Task: estimate the DFT-r2SCAN result for a neutral Hf vacancy in ordered Hf0.5Ti0.5N in R-3m.
Answer: formation energy of a vacancy of the most electropositive element 1.92 eV and net magnetic moment of the vacancy supercell relative to the pristine supercell 0.00 μB